First-principles data

When interstitial F atom at a coherent twin interface on the (111) plane of Pt (Fm-3m) is calculated with RPBE on r2SCAN geometries (remark: not checked against measurements), the minimum segregation energy over the fault sites (E<sub>seg</sub> < 0 when bound) is -0.582 eV.
When Mg on one N site 0.8 Å below the N-terminated ε-TaN(10-11) surface (Mg displaced from the lattice site after relaxation) is calculated with BEEF-vdW on rescaled rev-vdW-DF2 geometries (remark: the same calculation in rev-vdW-DF2 missed its lab check on pure metals; reference state: metastable, as a structure with a displaced host atom lies over 1 eV lower), the ΔE<sub>seg</sub> (this site minus the equivalent site at 4.8 Å depth) is -8.52 eV.